formula  symmetry  method  result  measured
PtTi₆As₂  P6̄2m, no. 189  DFT (r2SCAN)  wavelength at the reflectance minimum 460 nm; R_min at the reflectivity dip 49 %  -
Ti5Nb2O14  Cmmm  r2SCAN+U  mass density 4.69 g/cc  -
MnCo₂Na₃O₆  C2/m, no. 12  r2SCAN+U  formation energy -1.67 eV per atom  -
TiNb3  P4/mmm  DFT (r2SCAN)  average Bader charge of Ti 0.85 e; average Bader charge of Nb -0.28 e  -
In₄Ba₅Te₄S₇  Imm2, no. 44  r2SCAN+rVV10 shifted to the HSE06 gap  refractive index na at 589 nm 2.80; refractive index for 589 nm light polarised parallel to the b-axis 2.63; refractive index along the c axis at 589 nm 2.61  -
NbOI₃ (niobium(V) oxytriiodide)  C2, no. 5  r2SCAN+rVV10  4d orbital population per Nb atom (occupied states) 3.2; occupied Nb 4d band center relative to the valence band maximum -3.45 eV; 2p orbital population per O atom (occupied states) 4.7; occupied O 2p band center relative to the valence band maximum -4.22 eV; 5p orbital population per I atom (occupied states) 5.1; occupied I 5p band center relative to the valence band maximum -1.96 eV  -
V₅Ta₅Ge₆  Amm2, no. 38  DFT (r2SCAN)  5d orbital population per Ta atom (occupied states) 4.1; tantalum 5d band centre (filled states only, Fermi level at zero) -2.56 eV; 3d orbital population per V atom (occupied states) 4.0; vanadium 3d band centre (filled states only, Fermi level at zero) -1.91 eV; 4s orbital population per Ge atom (occupied states) 1.3; germanium 4s band centre (filled states only, Fermi level at zero) -9.86 eV  -
Ga₃Pt₂  P3̄m1, no. 164  DFT (r2SCAN)  R(450 nm) 51 %; R(550 nm) 50 %; R(633 nm) 47 %; R(650 nm) 47 %  -
Mo2N  Pmmn  hybrid DFT (HSE06)  calculated E_gap 0.00 eV  Mo2N (phase not stated): band gap = 0 eV (a metal, no gap)
Al₂Cu₁₅Ca₂  R3̄m, no. 166  DFT (r2SCAN)  volume per atom 13.9 A^3/atom  -
Fe₃V₂SbP₆O₂₄  R3, no. 146  r2SCAN+U  magnetization M 0.14 μ_B/atom  -
NpK₅O₆  C2/m, no. 12  r2SCAN shifted to the HSE06 gap + spin-orbit coupling  refractive index in the long-wavelength limit 1.78; ε∞ 3.18; 589 nm refractive index 1.83; long-wavelength Δn 0.013; Δn(589 nm) 0.016; Abbe number Vd 21  -
Ga₃RhHf₄  Pmm2, no. 25  DFT (r2SCAN)  ρλ product along the least favorable axis 41.1 ×10⁻¹⁶ Ω m²  -
Zn₃AuBa₄  Pmm2, no. 25  DFT (r2SCAN)  wavelength at the reflectance minimum 400 nm; R_min at the reflectivity dip 33 %  -
ThNd₂PN₅  I4/mcm, no. 140  DFT (r2SCAN)  formation energy -1.54 eV per atom  -
C16H14O4  P-1  r2SCAN+rVV10  CBM effective mass 8.10 mₑ  -
Ti5GaSn2  I4/mcm  DFT (r2SCAN)  Ti 3d projected DOS at the Fermi level (states/eV per Ti atom) 1.23; Ga 4s projected DOS at the Fermi level (states/eV per Ga atom) 0.006; Ga 4p projected DOS at the Fermi level (states/eV per Ga atom) 0.18; Sn 5s projected DOS at the Fermi level (states/eV per Sn atom) 0.017; Sn 5p projected DOS at the Fermi level (states/eV per Sn atom) 0.15  -
C₁₃H₁₂N₄O₇  P1̄, no. 2  r2SCAN+rVV10  dNN(H–N) 1.01 angstrom; dNN(H–O) 1.05 angstrom; dNN(C–H) 1.08 angstrom; dNN(C–O) 1.23 angstrom; dNN(O–N) 1.23 angstrom; dNN(C–N) 1.33 angstrom  -
Zn₁₇Tm₂  P6₃/mmc, no. 194  DFT (r2SCAN)  plasma frequency ωp 4.11 eV; Fermi velocity vF (rms) 6.50 ×10⁵ m/s; ρ·λ 20.4 ×10⁻¹⁶ Ω m²; minimum unscreened plasma frequency 4.03 eV; ħω_p (max) 4.27 eV; ρ0λ along the best axis 19.2 ×10⁻¹⁶ Ω m²  -
Al₃O₃N  Pnma, no. 62  DFT (r2SCAN)  m*h,b 0.75 mₑ; hole eff. mass (c direction) 3.0 mₑ; effective hole mass parallel to a 10 mₑ  -
Cu3InTiTe4  P21/m  r2SCAN+rVV10  occupied Ti 3d band center relative to the valence band maximum -2.09 eV; 5s orbital population per Te atom (occupied states) 1.8; occupied Te 5s band center relative to the valence band maximum -11.53 eV; 5p orbital population per Te atom (occupied states) 4.5; occupied Te 5p band center relative to the valence band maximum -3.08 eV  -
Sn₂AuPtBa  P4/nmm, no. 129  DFT (r2SCAN)  optical absorption per unit volume of a small spherical particle in water between 400 and 700 nm 27 μm²/μm³; optical absorption per unit volume of a small spherical particle in water between 700 and 1350 nm 5.9 μm²/μm³  -
Au6GaAl  I4/mmm  DFT (r2SCAN)  average Bader charge of Au -0.42 e; average Bader charge of Ga 0.73 e; average Bader charge of Al 1.80 e  -
PtPd₁₂Fe₃  P4/mmm, no. 123  DFT (r2SCAN)  volume per atom 14.5 A^3/atom  -